Calculations on Rh₃Co in #221 (-1.5% [110] uniaxial strain) with PBEsol+DMFT yield a maximum long-time d-shell magnetic moment in the paramagnetic phase of 0.799 μB, an instantaneous d-shell moment (maximum over sites) of 1.680 μB and a ratio of the quasiparticle effective mass to the band mass of 1.591.

With PBEsol+DMFT, we obtain for FePt₃Pd₃ in #8 (cell parameters taken from FeCo₃Pd₃) a maximum long-time d-shell magnetic moment in the paramagnetic phase of 2.518 μB and an instantaneous d-shell moment (maximum over sites) of 2.768 μB.